Calculated properties

rev-vdW-DF2 run on hydroxylated (1̄11) face of monoclinic-phase HfO₂ with singly coordinated OH at 2.3 nm⁻² and bridging OH at 2.3 nm⁻², band of the bend of OH bonded to two Hf (the 3rd highest in wavenumber of 3 such; one mode per cell) at the reacting site after the step OH* + EtSH → SEt* + H2O, 1.3 nm² supercell (remark: not checked against measurements; the product may have lower forms) finished: infrared intensity (per cell, field normal to the surface) = 3.8 km/mol
PBEsol ΔSCF on r2SCAN+rVV10 geometries run on amorphous SiO₂ bearing 4.1 OH groups per square nanometer, surface O atom (bonded to H and Si, and to Ti of the adsorbate; donating an H bond to O; 0.6 Å below the adsorbate-free surface's top heavy atom) beside intact adsorbed TiF4, at a coverage of 0.69/nm² (remark: its lab check passed, but had no case like this; one small patch, and a learned potential made the glass; the surface is metastable, as it has a lower form) finished: core-level O 1s binding energy (from the vacuum level of the adsorbate-free surface, calibrated to one measured line) = 538.47 eV, core-level O 1s binding-energy shift (relative to the substrate's own line) = 0.31 eV
HSE06 (relaxed in HSE06) run on Cl interstitial in an amorphous In-Zn mixed oxide (In:Zn = 1:3 by moles of metal), at a site where it rests at charge -1 as a chloride ion, with Cl bonded to Zn at 2.51 Å, Zn at 2.53 Å, In at 2.71 Å, Zn at 2.75 Å, Fermi level at the conduction band minimum, against ½Cl2 (remark: a learned potential made the glass; not checked against measurements; one site in one model) finished: formation energy (charge -1) = -0.37 eV
transition-state theory on HSE06-D3(BJ)//r2SCAN+rVV10 with a CCSD(T) cluster correction run on slab of Si(111) whose top-layer atoms are each capped with one H, etch step (*Si)SiH3 + HF(g) + H2O(g) → *SiH + H2O(g) + SiH3F(g) (HF breaking the last Si-Si back bond, with H2O as the proton's relay), 1.15 nm² supercell (remark: r2SCAN+rVV10 missed its lab check on barriers) finished: log10 of the rate constant of crossing the barrier in s⁻¹ (from the adsorbed state, 25 °C) = -16.2, log10 of the rate constant of crossing the barrier in s⁻¹ (from the adsorbed state, 250 °C) = -5.4, log10 of the rate constant of crossing the barrier in s⁻¹ (from the adsorbed state, 600 °C) = 0.2
r2SCAN (VASP) run on GaAs (gallium arsenide) (No. 216), B substituting for Ga at an extrinsic stacking fault (ESF) on (111), charge state 0 (remark: not checked against measurements; no larger than its uncertainty) finished: change in the fault energy per 1% of sites (of the Ga sites, estimated for a dilute random solution) = 0.0 mJ/m²
RPBE//rev-vdW-DF2 run on dissociation of adsorbed CCN into C2* and N* on Si-terminated CoSi₂(111) (remark: the surface itself rearranges) finished: activation barrier from the adsorbed reactant = 1.49 eV
r2SCAN+rVV10 run on bare W(110), full inhibitor layer of phenylphosphonic acid (bound by PhPO3H2 → PC6H6O3* + ½ H2), 1.48 nm² cell, 2.0 molecules per nm² finished: work function = 3.54 eV
r2SCAN with half a core hole run on a-InGaZnO₄ (cooling rate 3 K/ps), mean spectrum of 32 random O atoms, 1 eV-broadened spectrum of the pristine material, energy-calibrated to the exp. ZnO peak (remark: such values missed their lab check; a learned potential made the glass) finished: onset of the O K-edge absorption (where the cross-section reaches 0.25 Mb) = 532.05 eV, centroid of the O K-edge absorption (over 528 to 548 eV) = 538.83 eV, peak energy of the O K-edge absorption (the only peak) = 538.5 eV
HSE06 hybrid DFT run on beta-Si3N4 (P63/m), Pd on Si's site, net spin 1 μB at charge +1 and 2 μB at charge 0 (remark: the spin is unsure) finished: transition level above valence band (+1/0) = 0.37 eV, transition level below conduction band (+1/0) = 5.40 eV
RPBE//rev-vdW-DF2 run on reaction Ir(Me-amd)(CO)* → Ir(CO)* + Me-amd* on Si-terminated IrSi(011) (axes b < a < c), Me-amd: N,N'-dimethylacetamidinate finished: activation barrier from the adsorbed reactant = 0.64 eV
r2SCAN with HSE06 band edges + a polaron self-interaction correction run on Si₂ON₂ (disilicon dinitride oxide) (No. 36), Ga_Si (remark: this method missed its lab check on levels) finished: zero phonon line (electron capture at charge 0) = 5.19 eV, relaxation energy (electron capture at charge 0) = 0.99 eV, mean phonon energy (electron capture at charge 0) = 92 meV, lower bound on the Huang Rhys factor (electron capture at charge 0) = 10.7, classical barrier to nonradiative capture (electron capture at charge 0) = 4.48 eV, emission width at 300 K (electron capture at charge 0) = 0.73 eV
r2SCAN+rVV10 run on O-covered Mo(110) (8.0 O atoms per nm² on the terrace), etch step *MoO2 + *O → MoO3(g) (the Mo is an adatom, and takes O from the terrace), surface unit cell of 1.12 nm² (remark: the saddle may be that of another motion) finished: Mo-O distance at the transition state (a bond that the reaction forms) = 2.88 Å, Mo-O distance at the transition state (a bond that the reaction breaks, shortest of 3) = 2.02 Å, Mo-O distance at the transition state (a bond that the reaction breaks, longest of 3) = 3.61 Å, lower bound on the transition state's imaginary frequency = 71 cm-1
rev-vdW-DF2 run on bond-breaking step that turns adsorbed CH₂CH into adsorbed CH₂C plus hydrogen adatom on N/Ti-terminated TiN(100) (remark: not checked against measurements) finished: reaction energy (each species adsorbed separately) = 0.81 eV
PW6B95-D3(BJ)//ωB97X-D3(BJ) run on reactant complex of the gas-phase reaction MoCp2 + Si(NH2)4 → MoH(NHSi(NH2)3)Cp2, triplet; second reactant: a molecular model of an amino group; surface modeled: silicon nitride (remark: not checked against measurements) finished: enthalpy at 298 K relative to the separated reactants = -22.6 kJ/mol
PBEsol on r2SCAN geometries run on excess Sn atom in non-crystalline TaN, starting positions at the largest voids, after relaxation, mean over sites (remark: not checked against measurements; a learned potential made the glass; the glass settled further at some sites) finished: solution energy (against bulk Sn) = 1.66 eV
scalar-relativistic PBE0 run on Ne–Ga pair (neutral atoms, isolated), zero of energy at infinitely separated atoms, lowest electronic state obtained (remark: not checked against measurements) finished: interaction energy (2.8 Å apart) = 0.041 eV
ωB97M-V//ωB97X-D3(BJ) run on gaseous C5Me5H, name: pentamethylcyclopentadiene finished: vertical ionization energy = 7.25 eV, adiabatic ionization energy = 7.01 eV
r2SCAN meta-GGA run on monoclinic zirconia (No. 14), (F_O + V_O) complex, charge +1, on the O site with 4 Zr at 2.15 to 2.27 Å and the O site with 3 Zr at 2.05 to 2.16 Å, atom: O with 4 Zr at 2.13 to 2.33 Å, 2.6 Å from the defect finished: Bader charge of O (ground state) = -1.37 e, change in the Bader charge of O (from the perfect crystal) = -0.01 e
B2GP-PLYP-D3(BJ)//ωB97X-D3(BJ) run on the gas-phase ion-pair formation e⁻ + InBr2I → InBrI⁺ + Br⁻ + e⁻ (remark: not checked against measurements) finished: thermochemical threshold energy at 0 K = 7.42 eV
HSE06 hybrid DFT run on O vacancy in the vicinity of the a-InGaZn₄O₇/a-Al₂O₃ interface, 3.7 Å from interface 1 in a-InGaZn₄O₇, coordinated by 1 In and 3 Zn, EF at the a-InGaZn₄O₇ VBM, chemical potential referenced to O₂ molecules (remark: one site in one model; not converged with the cell's size; a lower structure may be missing; not checked against measurements) finished: formation energy (charge +2) = -1.05 eV
HSE06 (partly with r2SCAN force constants) + T-matrix and Boltzmann transport run on c-boron arsenide, W_B, q = -1, off-site relaxation to a geometry resembling W_i + neighboring vacancy, w/o free-carrier scattering (remark: the same calculation in r2SCAN missed its lab check on dopants that give free carriers; rough, as its electronic state depends on the k-points; rough, as it relaxed to another structure than r2SCAN's; that move may be an artifact of one k-point) finished: lattice thermal conductivity at 300 K (1e17 defects/cm³) = 1510 W/(m K), lattice thermal conductivity at 300 K (1e18 defects/cm³) = 945 W/(m K), lattice thermal conductivity at 300 K (1e19 defects/cm³) = 264 W/(m K), lattice thermal conductivity at 300 K (1e20 defects/cm³) = 73.1 W/(m K)
ωB97M-V/SMD//B3LYP-D4 run on aqueous cleavage of the Si-O bond of Si(CH3)3-OSiH3 (a cluster model of a low-k organosilicate) by HF with acetic acid, 3 additional explicit water molecules, 1 M preassociated etchant, direct pathway without adduct formation (remark: this method missed its lab check) finished: Gibbs energy of the reactant complex relative to the separated reactants (25 °C) = 26.6 kJ/mol, Gibbs energy of the transition state relative to the separated reactants (Si-F forms, Si-O breaks and 2 H transfers, 25 °C) = 91.9 kJ/mol, Gibbs energy of the product complex relative to the separated reactants (25 °C) = 12.1 kJ/mol
HSE06 ΔSCF on r2SCAN+rVV10 geometries run on amorphous Al2O3 with 7.2 OH per nm², surface Al atom (bonded to 4 O, and to Si of the adsorbate; 1.4 Å below the adsorbate-free surface's top heavy atom) beside reacted SiH2 (turned into H3OSi (with OH from the slab, on Al)), coverage 0.90 per nm² (remark: its lab check passed, but had no case like this; one small patch, and a learned potential made the glass; the surface is metastable, as it has a lower form; its calibration, in a metal, may not carry over; other products may be lower) finished: core-level Al 2p3/2 binding energy (from the vacuum level of the adsorbate-free surface, calibrated to one measured line) = 79.22 eV
rev-vdW-DF2//r2SCAN+rVV10 run on bare Cu(111) surface, reaction Hacac → acac* + H* (by O-H scission; Hacac = acetylacetone (enol)), 0.88 nm² surface unit cell (remark: r2SCAN+rVV10 missed its lab check on barriers) finished: activation barrier (from the adsorbed state) = 1.08 eV, transition-state energy (relative to the separated reactants) = 0.54 eV